DFT results

Q: What does r2SCAN meta-GGA give for Fe2Co3PdNi2 (Cmmm)?
A: The density of states N(E) averaged over approximately E_F ± 0.2 eV is 0.559 states/eV per atom, the DOS spin polarization near E_F is -49.99 %, the largest atomic spin magnetic moment is 3.116 Bohr magnetons and the orbital contribution to the magnetic moment of the most magnetic element is 0.055 Bohr magnetons.

Q: What does DFT (PBEsol) give for Ti7Co (Im-3m)?
A: The density of states N(E) averaged over approximately E_F ± 0.2 eV is 1.854 states/eV per atom.

Task: estimate the HSE06 hybrid DFT result for Sr2ZrAu3Sb4 (P-4m2).
Answer: density of states N(E) averaged over approximately E_F ± 0.2 eV 0.376 states/eV per atom

Q: What does WC give for MoRuCo2 (I4/mmm)?
A: The density of states N(E) averaged over approximately E_F ± 0.2 eV is 1.126 states/eV per atom and the Fermi-surface average of v_F is 2.648 10⁵ m/s.

Q: What does r²SCAN+SOC give for VWB4 (Pmmm) (+1% uniaxial strain along [100])?
A: The density of states N(E) averaged over approximately E_F ± 0.2 eV is 0.418 states/eV per atom, the strain energy is 1.423 meV/atom and the uniaxial stress (tension positive) is 5.460 GPa.

Task: estimate the HSE06 hybrid DFT result for Pd5Cu4 (I4/mmm) (-2% biaxial strain in the (100) plane).
Answer: density of states N(E) averaged over approximately E_F ± 0.2 eV 0.337 states/eV per atom, strain energy 7.973 meV/atom and average in-plane stress (tensile positive) -4.626 GPa

Task: estimate the r2SCAN meta-GGA result for TiMo7 (Cmmm) (under biaxial strain of -2% in the (100) plane).
Answer: density of states N(E) averaged over approximately E_F ± 0.2 eV 0.656 states/eV per atom, strain energy 20.00 meV/atom and average in-plane stress (tensile positive) -10.07 GPa

Task: estimate the r2SCAN meta-GGA result for CrZnO2 (R-3m).
Answer: density of states N(E) averaged over approximately E_F ± 0.2 eV 0.352 states/eV per atom, Fermi-surface average of v_F 3.176 10⁵ m/s, DOS spin polarization near E_F 50.65 % and largest atomic spin magnetic moment 2.793 Bohr magnetons